When the reactant complex of the gas-phase addition WO2Cl2 + SiH3N(CH3)2 → WO(N(CH3)2)(SiH3O)Cl2 (in the singlet electronic state) is calculated with ωB97X-D3(BJ), the interatomic distance R(Si-N) for the bond cleaved during the reaction is 1.81 Å, the Mayer bond order of the Si–N bond broken in the reaction is 0.82, the d(W–N) for the bond formed by the reaction is 2.28 Å, the Mayer bond index of the W-N bond that the reaction creates is 0.46, the d(Si–O) for the bond formed by the reaction is 3.45 Å and the Mayer bond index of the Si-O bond that the reaction creates is 0.00.
We ran B3LYP-D4/C-PCM on the second transition state in the aqueous cleavage of the Si-N bond of Si(OSiH3)(NH2)2-NHSiH3 (a cluster model of silicon oxynitride) by two HF (3 further explicit waters, etchant at 1 mol/L, its parts already together, associative path; at this point: 2 H transfers) and found that its length of the Si–N bond to the leaving group is 1.720 Å and its magnitude of the imaginary wavenumber is 644 cm-1.
We ran B3LYP-D4/C-PCM on the second transition state in the aqueous cleavage of the Si-N bond of Si(OSi(OH)3)(OH)2-NHSiH3 (a cluster model of nitride with silica on it) by HF2⁻ with NH4⁺ (3 further explicit waters, etchant at 1 mol/L, its parts already together, associative path; at this point: Si-N breaks) and found that its length of the Si–N bond to the leaving group is 2.436 Å and its magnitude of the imaginary wavenumber is 178 cm-1.
When the second reaction intermediate of aqueous-phase cleavage of SiF3-NHSi(CH3)3, a SiCN cluster model, at the Si-N bond by the F⁻ anion (3 further explicit waters, etchant at 1 mol/L, associative path; at this point: adduct) is calculated with B3LYP-D4/C-PCM, the length of the Si–N bond to the leaving group is 1.796 Å, the new Si–O bond length is 2.028 Å and the bond angle between the newly attached and departing groups is 89 °.
We ran B3LYP-D4/C-PCM on the seventh transition state in the aqueous cleavage of the Si-N bond of Si(NH2)3-NHSi(OH)3 (a cluster model of silicon nitride) by HF with H3O⁺ (3 further explicit waters, etchant at 1 mol/L, its parts already together, associative path; at this point: Si-N breaks) and found that its length of the Si–N bond to the leaving group is 2.802 Å and its magnitude of the imaginary wavenumber is 82 cm-1.
We ran B3LYP-D4/C-PCM on the fourth intermediate in the aqueous cleavage of the Si-N bond of SiF3-N(SiH3)2 (a cluster model of silicon nitride) by water (2 further explicit waters, in pure water, associative path; at this point: adduct) and found that its length of the Si–N bond to the leaving group is 1.968 Å, its new Si–O bond length is 1.656 Å and its bond angle between the newly attached and departing groups is 87 °.
When the fifth transition state in the aqueous cleavage of the Si-N bond of Si(NH2)2(OH)-NHSiH3 (a cluster model of silicon nitride) by HF (2 further explicit waters, etchant at 1 mol/L, associative path; at this point: H transfer) is calculated with B3LYP-D4/C-PCM, the length of the Si–N bond to the leaving group is 1.915 Å and the magnitude of the imaginary wavenumber is 562 cm-1.
We ran B3LYP-D4/C-PCM on the third transition state for H3PO4-assisted hydrolysis of the Si–N bond in the silicon nitride cluster model Si(NHSiH3)2F-NHSiH3 in aqueous solution (3 further explicit waters, etchant at 1 mol/L, associative path; at this point: H transfer) and found that its length of the Si–N bond to the leaving group is 1.992 Å.
We ran B3LYP-D4/C-PCM on the second intermediate in the aqueous cleavage of the Si-N bond of Si(OH)2F-NHSiH3 (a cluster model of silicon nitride) by H2PO4⁻ (3 further explicit waters, etchant at 1 mol/L, associative path; at this point: adduct) and found that its length of the Si–N bond to the leaving group is 2.012 Å.
We ran B3LYP-D4/C-PCM on the third TS of OH⁻-induced Si–N bond scission in aqueous Si(NH2)2F-NHSiH3 (a molecular model of silicon nitride) (6 further explicit waters, etchant at 1 mol/L, associative path; at this point: Si-N breaks and H transfer) and found that its length of the Si–N bond to the leaving group is 2.105 Å and its magnitude of the imaginary wavenumber is 572 cm-1.
When the second saddle point on the path by which water cleaves the Si–N bond of the SiBN model compound SiF3-NHBH2 in aqueous solution (3 further explicit waters, in pure water, associative path; at this point: 3 H transfers) is calculated with B3LYP-D4/C-PCM, the length of the Si–N bond to the leaving group is 1.836 Å and the magnitude of the imaginary wavenumber is 961 cm-1.
When IM3 in the aqueous-phase attack of H3PO4 on the Si-N bond of Si(NH2)3-NH2 (Si₃N₄ cluster model) (4 further explicit waters, etchant at 1 mol/L, associative path; at this point: adduct) is calculated with B3LYP-D4/C-PCM, the length of the Si–N bond to the leaving group is 1.857 Å, the new Si–O bond length is 1.637 Å and the bond angle between the newly attached and departing groups is 112 °.
When the intermediate in the aqueous cleavage of the Si-N bond of Si(OH)3-NHSiH3 (a cluster model of silicon nitride) by acid hydrolysis with H3O⁺ (6 further explicit waters, etchant at 1 mol/L, associative path; at this point: adduct) is calculated with B3LYP-D4/C-PCM, the length of the Si–N bond to the leaving group is 1.980 Å.
We ran B3LYP-D4/C-PCM on the first transition state for Si-N bond breaking in silicon nitride wet etching (cluster model Si(NHSiH3)(NH2)2-NHSiH3, aqueous, H2O attack assisted by NH3) (3 further explicit waters, etchant at 1 mol/L, associative path; at this point: Si-O forms and H transfer) and found that its length of the Si–N bond to the leaving group is 1.744 Å, its magnitude of the imaginary wavenumber is 812 cm-1, its internuclear distance of the nascent Si–O bond is 2.122 Å and its angle θ between the incipient bond and the bond to the leaving group (LG) is 85 °.
We ran B3LYP-D4/C-PCM on the second intermediate in the aqueous cleavage of the Si-N bond of Si(NH2)F2-N(SiH3)2 (a cluster model of silicon nitride) by HF2⁻ with NH4⁺ (3 further explicit waters, etchant at 1 mol/L, its parts already together, associative path; at this point: adduct) and found that its length of the Si–N bond to the leaving group is 1.722 Å.
When the third transition state in the aqueous cleavage of the Si-N bond of SiCl(OH)2-NHSiH3 (a cluster model of nitride with leftover Cl) by two HF (3 further explicit waters, etchant at 1 mol/L, its parts already together, associative path; at this point: Si-N breaks) is calculated with B3LYP-D4/C-PCM, the length of the Si–N bond to the leaving group is 2.667 Å and the magnitude of the imaginary wavenumber is 56 cm-1.
We ran B3LYP-D4/C-PCM on the earliest intermediate in F⁻ cleavage of Si–N in the nitride model cluster Si(NH2)3–NH2 (silicon nitride, aqueous) (2 further explicit waters, etchant at 1 mol/L, associative path; at this point: adduct) and found that its length of the Si–N bond to the leaving group is 1.756 Å, its new Si–F bond length is 1.802 Å and its bond angle between the newly attached and departing groups is 88 °.
When TS-4 in the aqueous HF2⁻ etching of silicon nitride, modelled as Si-N bond cleavage in the Si(NHSiH3)F2-NHSiH3 cluster (3 further explicit waters, etchant at 1 mol/L, associative path; at this point: Si-N breaks and H transfer) is calculated with B3LYP-D4/C-PCM, the length of the Si–N bond to the leaving group is 2.663 Å and the magnitude of the imaginary wavenumber is 111 cm-1.
We ran B3LYP-D4/C-PCM on the third intermediate in the aqueous cleavage of the Si-N bond of SiF2-NH in the ring SiF2NH(SiH2NH)3 (a cluster model of silicon nitride) by HF (3 further explicit waters, etchant at 1 mol/L, associative path; at this point: adduct) and found that its length of the Si–N bond to the leaving group is 1.988 Å, its new Si–O bond length is 1.873 Å and its bond angle between the newly attached and departing groups is 87 °.
We ran B3LYP-D4/C-PCM on the second intermediate in the aqueous cleavage of the Si-N bond of Si(NHSiH3)(OH)2-NHSiH3 (a cluster model of silicon nitride) by OH⁻ with N(CH3)4⁺ (3 further explicit waters, etchant at 1 mol/L, its parts already together, associative path; at this point: adduct) and found that its length of the Si–N bond to the leaving group is 2.151 Å.
When TS1 for Si-N hydrolysis of Si(OH)3-N(CH3)SiH3 (SiCN cluster model) in water (3 further explicit waters, in pure water, associative path; at this point: Si-O forms) is calculated with B3LYP-D4/C-PCM, the length of the Si–N bond to the leaving group is 1.944 Å, the magnitude of the imaginary wavenumber is 114 cm-1, the internuclear distance of the nascent Si–O bond is 2.225 Å and the angle θ between the incipient bond and the bond to the leaving group (LG) is 173 °.
We ran ωB97X-D3(BJ) on the gas-phase reaction Si(CH3)2(N(CH3)2)2 + Si(NH2)(OSiH3)3 → Si(CH3)2(NH2)(N(CH3)2) + Si(OSiH3)3(N(CH3)2) (second reactant: a molecular model of an amino group on oxide; surface modeled: silicon oxynitride) and found that its length of the reacting Si–N bond in the first reactant is 1.73 Å, its Mayer bond order of the first reactant's reacting silicon–nitrogen bond is 1.09, its Hirshfeld charge q_Si in reactant 1 is 0.43 e, its bond distance d(Si–N) (reactant 2, reacting bond) is 1.70 Å, its MBO of the reacting Si–N bond in reactant 2 is 1.31 and its q_Hirshfeld(Si) at the reaction site in reactant 2 is 0.58 e.
We ran B3LYP-D4/C-PCM on the second transition state in the aqueous cleavage of the Si-N bond of SiCl(OH)2-NHSiH3 (a cluster model of nitride with leftover Cl) by H2F3⁻ (3 further explicit waters, etchant at 1 mol/L, associative path; at this point: H transfer) and found that its length of the Si–N bond to the leaving group is 1.792 Å and its magnitude of the imaginary wavenumber is 921 cm-1.
We ran B3LYP-D4/C-PCM on TS3, NH3-assisted Si-N hydrolysis of Si(CH3)(NH2)2-NHSiH3 (SiCN cluster), aq. (3 further explicit waters, etchant at 1 mol/L, associative path; at this point: H transfer) and found that its length of the Si–N bond to the leaving group is 1.921 Å and its magnitude of the imaginary wavenumber is 943 cm-1.